DFT results

Crystal	Symmetry	Theory	Voigt–Reuss–Hill shear modulus [GPa]	Young's modulus (Voigt–Reuss–Hill average) [GPa]	Elastic modulus C11 [GPa]	Elastic modulus C12 [GPa]	Elastic modulus C13 [GPa]	Elastic modulus C33 [GPa]
In5As2Sb3	R3m	PET-OMAD-S (machine-learned potential)	21.12	54.85	77.83	31.00	26.84	83.54